Simulation summary

Compound  Space group  Theory  Bulk modulus [GPa]
orthorhombic LaSc2O4  Cmcm  DFT-r2SCAN  171
double perovskite Sr2LaBiO6  -  r2SCAN+rVV10  121
tetragonal La4InTe3  I4/mmm  r2SCAN+rVV10  55
triclinic PtC2O4N3H8Cl2  P-1  r2SCAN+rVV10  22
hexagonal Sc3GeN2  P6_3/mmc  r2SCAN+rVV10  153
hexagonal Bi2Ge2Te5  -  r2SCAN+rVV10  35
monoclinic Tl2Mg3Cl8  C2/m  r2SCAN+rVV10  27
monoclinic CuMg2Nb2O8  C2/c  DFT-r2SCAN  141
hexagonal SrCu3Si2  P6/mmm  DFT-r2SCAN  94
Lu2ZnS4  Pnma  DFT-r2SCAN  74
monoclinic Bi5Cu4S10  C2/m  r2SCAN+rVV10  54
Ba2AlCr2F11  P32  r2SCAN+U  58
orthorhombic TbPdGe  Pnma  DFT-r2SCAN  114
orthorhombic V6O13  Fmmm  DFT-r2SCAN  184
CaHf15Ti16Al16  P-3m1  DFT-r2SCAN  108
Ti4Al3  P6/mmm  DFT-r2SCAN  124